Calculations on 2D PbTe (monolayer, SnS prototype) (polar initial guess, then relaxed) with LDA (remark: not checked against measurements; it has no polar well) yield an a_armchair of 4.513 Å, a lattice parameter in the zigzag direction of 4.513 Å, a thickness between the outermost atomic planes of 3.29 Å and a polar metal displacement (armchair direction) of 0.000 Å.